Simulation summary

When rhombohedral Cr$_3$Na$_3$S$_8$Ti (R-3m) is calculated with r2SCAN, the valence-band hole effective mass within the ab plane is 1.1 m0 and the c-axis hole effective mass is 22 m0.

When Rb2HoBiS4 (P2/m) is calculated with r2SCAN+rVV10, the hole effective mass along a is 0.33 m0, the hole eff. mass (b direction) is 2.1 m0 and the hole effective mass perpendicular to the ab plane is 3.6 m0.